We ran transition-state theory on r2SCAN+rVV10 (no better than guessing on published processes) on the initial uptake of HfCl4 after the inhibitor acetic acid (100 Pa; a layer with a one-molecule gap in each cell wherever it stays) on bare W(110) versus amorphous Si3N4 with 4.3 NH2 and 4.3 NH per nm² (precursor at 10 Pa) (remark: this method missed its lab check on sticking probabilities; first steps on ideal surfaces, not a film's selectivity; one patch of a glass that a learned potential made; the limits are for a further step that takes 1 s or no time; the slab has a lower form; this approach missed its lab check on selectivity; uptake on Si3N4 may be too high; uptake on W(110) may be too low) and found that its lower limit of log_10[R_uptake(W(110))/R_uptake(Si3N4)] at 150 °C is -23.2, its lower limit of log_10[R_uptake(W(110))/R_uptake(Si3N4)] at 250 °C is -22.2, its lower limit of log_10[R_uptake(W(110))/R_uptake(Si3N4)] at 350 °C is -21.3, its log10(uptake rate on W(110) / uptake rate on Si3N4) at 150 °C, upper limit is -13.7, its log10(uptake rate on W(110) / uptake rate on Si3N4) at 250 °C, upper limit is -12.1 and its log10(uptake rate on W(110) / uptake rate on Si3N4) at 350 °C, upper limit is -10.8.